HSE06 gives Cl substituting for Br in Cs2PbGeBr6 (I4/mmm) (1 in 18) a calculated width of the largest electronic gap close to EF of 1.767 eV and a calculated E_gap (HOMO-LUMO) of 1.767 eV.
HSE06 predicts that the (001) surface of MgY2F8 (C2/m) (thickness t = 12.9 Å) has an E_vac − E_CBM of 1.0 eV.
MS1 gives the (110) surface of MgHfIr2 (Fm-3m) (thickness t = 8.9 Å) (remark: doubtful: it includes the strain energy of another functional's geometry) a surface energy of 2.3 J/m^2.
r2SCAN+rVV10 predicts that a 2D slab of AuTlBr4 (C2/m) (number of layers: 4) has a ⟨dNN⟩ of 2.606 Å, a thickness between the outermost atoms of 22.79 Å and an average interlayer distance d of 6.436 Å.
PBEsol gives a substitutional Cs impurity at the Rb site (12-fold site) in Rb3ErP2O8 (P-3m1) (Cs doping level: 16.7%) a unit-cell edge length a of 5.705 Å, a c-axis lattice parameter of 8.011 Å, an average bond length at the dopant site (12 nearest neighbors) of 3.345 Å and an atomic volume change ΔΩ/Ω0 of 0.996 %.
LDA gives V2MoSi2 (P4/mbm) a N(E) within ~0.4 eV of EF of 0.845 states/eV per atom.
r²SCAN gives the (11-20) surface of TiRhGe (P63/mmc) (thickness t = 8.6 Å) a N(E) within ~0.2 eV of EF of 0.778 states/eV per atom.
LDA predicts that the (100) surface of CaMgIn (Pnma) (thickness t = 7.7 Å) has a work function Φ of 3.2 eV.
SCAN0 predicts that a neutral As-on-Sb antisite defect in InAl4As4Sb (R3m) (40-atom host supercell) has a calculated width of the largest electronic gap close to EF of 2.319 eV and a calculated E_gap (HOMO-LUMO) of 2.319 eV.
PBEsol gives the (110) surface of Ti4MoCo3 (P4/mmm) (10.7 Å film) a work function Φ of 4.3 eV.
PBEsol gives the (11-20) surface of CsICl6 (R-3m) (thickness t = 5.0 Å) a calculated energy band gap of 2.1 eV.
HSE06 gives a neutral Ba interstitial in BaScAsO5 (C2/c) (32-atom cell, from the pure elements) a ΔEf of 1.2 eV.
PBEsol predicts that BeZnS2 (Cm) has an ω_max(Γ) of the simulation cell of 573.9 cm^-1.
r2SCAN+rVV10 gives Sb substituting for As (4-fold site) in Ca2TiRh4As3 (P-4m2) (1 in 9) a N(E) within ~0.4 eV of EF of 0.575 states/eV per atom.
r²SCAN gives the (101) surface of Nb8Ru (I4/mmm) (thickness t = 9.2 Å) a ⟨dNN⟩ of 2.654 Å, a separation of the film's two opposite outermost atomic planes of 7.947 Å and a minimum nearest-neighbour distance of 2.559 Å.
PBEsol gives a neutral Te-on-Se antisite defect (site 2 of 2) in KTlTeSe4 (Cm) (28-atom host supercell) a calculated width of the largest electronic gap close to EF of 0.272 eV and a calculated E_gap (HOMO-LUMO) of 0.272 eV.
r²SCAN predicts that a substitutional Nb impurity at the vanadium site in Rb2VAs2 (Ibam) (on 1 of 6 sublattice sites) has a total magnetization of the cell of 6 μB and a maximum spin magnetic moment on a single atom of 1.592 μB.
HSE06 gives a substitutional Pd impurity at the Pt site (next to 6 Mg and 3 Sc) in MgScPt (P31m) (on 1 of 18 sublattice sites) a N(E) within ~0.4 eV of EF of 0.573 states/eV per atom.
HSEsol gives the (10-10) surface of Co2Pd (P-62m) (thickness t = 15.5 Å) (remark: doubtful: it includes the strain energy of another functional's geometry) a surface energy of 1.5 J/m^2.
r²SCAN predicts that YZrN2 (P4/mmm) has a N(E) within ~0.4 eV of EF of 0.232 states/eV per atom.
r²SCAN predicts that a substitutional S impurity at the Se site in BeZn3Se4 (P-43m) (on 1 of 16 sublattice sites) has a unit-cell edge length a of 5.522 Å, an average bond length at the dopant site (4 nearest neighbors) of 2.304 Å and an atomic volume change ΔΩ/Ω0 of -0.953 %.
HSE06 predicts that the (001) surface of TiNi4P2 (P42/mnm) (thickness t = 7.0 Å) has a calculated energy band gap of 0.0 eV.
HSE06 gives trinickel silicide (I4/mmm) a calculated energy band gap of 0.0 eV. When Ni3Si (Pm-3m) is measured, the band gap is 0 eV (metallic, no gap).
PBEsol gives TaNb3O8F4 (Pmm2) (remark: doubtful) a me* of 0.62 mₑ.
HSE06 predicts that a substitutional Li impurity at the Si site in tantalum disilicide (P3212) (on 1 of 18 sublattice sites) (remark: doubtful: it includes the strain energy of another functional's geometry) has a ΔE_sub of 1.0 eV.
PBEsol predicts that AgSbS3 (C2/m) has a formation energy of -0.1 eV per atom.
HSE06 gives a substitutional C impurity at the O site (4-fold site) in wolframite-type indium vanadate (on 1 of 32 sublattice sites) an average bond length at the dopant site (4 nearest neighbors) of 1.930 Å.
AM05 predicts that Nb3Co2Cu (P4/mmm) has a N(E) within ~0.4 eV of EF of 1.054 states/eV per atom.
SCAN+rVV10 predicts that the (11-20) surface of AlBN2 (R3m) (thickness t = 7.1 Å) has an E_vac − E_CBM of 2.5 eV.
PBEsol predicts that the (101) surface of CaLaCo4P4 (P4/mmm) (thickness t = 14.2 Å) has a work function Φ of 4.6 eV.
PBEsol+D3(BJ) gives Au4SiGeO6 (P1) (remark: doubtful) a directional harmonic mean hole mass ⟨1/mh*⟩⁻¹ of 1.191 mₑ.
r²SCAN gives Ca2CoPt3Si4 (P-4m2) a unit-cell edge length a of 4.111 Å and a c-axis lattice parameter of 9.960 Å.